## bare Pnma-NiSi(010) (shortest cell edge along b), Br atom (bonded to Si, and to Ni of the surface) of intact adsorbed SiBr4, coverage 0.89 per nm²
r2SCAN+rVV10 results
remark: the thin slab distorts; the surface is metastable, as it has a lower form; at best metastable, as a reacted form is lower
bromine–silicon bond length: 2.24 Å
Br–Ni(surf) bond length: 2.57 Å
height above the topmost non-hydrogen atom of the adsorbate-free surface: 2.6 Å